First-principles data

Q: What does RPBE give for Cu substituting for Rh at the Σ5 (310)[001] symmetric tilt grain boundary in RhAl with the CsCl structure (one solute atom per 0.84 nm²) (remark: not checked against measurements)?
A: The segregation energy from a substitutional site in bulk RhAl (negative if bound) (most stable site) is -1.00 eV.

Q: What does RPBE give for the RhAl(110)/O-terminated α-quartz SiO2(0001) coincidence interface with Si substituted on Rh sites (one solute atom per 1.25 nm², matched at 10:6 surface cells, rotated by 0°, SiO2 strained by 0.9% and -1.1%) (remark: not checked against measurements; an idealized interface, with no sites tried inside the SiO2; the partner has distorted)?
A: The segregation energy from a substitutional site in bulk RhAl (negative if bound) (most stable site) is -5.74 eV.